* amorphous InGaZnO4 (a-InGaZnO4), In atom (bonded to 6 O; 3.53 Å from the defect) at an O vacancy holding one H (charge -1; as H on metal; the missing O was bonded to 3 In and 1 Ga; nearest metals In at 1.6 Å, In at 1.8 Å, In at 2.2 Å, Zn at 3.5 Å and Ga at 3.6 Å): HSE06 on r2SCAN geometries (remark: such values missed their lab check, which had only other elements; a learned potential made the glass; metals trap two of the electrons, and in HSE06 such forms are almost never as stable as charge +1) ¹¹⁵In quadrupolar coupling constant C_Q 283 MHz